Simulation summary

GGA-PBE predicts that tetragonal BaPtSi₃ in I4mm, #107 has a density of electronic states g(E) within roughly 0.4 eV on either side of the Fermi level of 0.314 states/eV per atom. GGA-PBE predicts that a neutral C vacancy (next to 3 Nb and 3 Ta) in monoclinic HfTa₂Nb₂C₅ in Cm, #8 (supercell of 30 atoms) (remark: doubtful: the average over energy may be far from the value at the Fermi level itself, and can even change the other way) has a density of electronic states g(E) within roughly 0.4 eV on either side of the Fermi level of 0.298 states/eV per atom. GGA-PBE gives FePt3 in Pmmm a density of electronic states g(E) within roughly 0.4 eV on either side of the Fermi level of 1.043 states/eV per atom, a spin polarisation in the vicinity of the Fermi level of -11.69 % and a largest local spin magnetic moment μ_spin of 3.106 μ_B. As measured, FePt3 (Pm-3m) has an ordered moment of 3.3 μB (for Fe). GGA-PBEsol predicts that rhombohedral AlBSb₂ in R3m, #160 has a density of electronic states g(E) within roughly 0.4 eV on either side of the Fermi level of 0.112 states/eV per atom.